Simulation summary

With r2SCAN+rVV10, we obtain for the MgBr2(0001)/Cu2SiSe3(010) interface a work of separation of 0.175 J/m², a shortest distance across of 3.56 Å and an interface dipole of 0.0203 eV.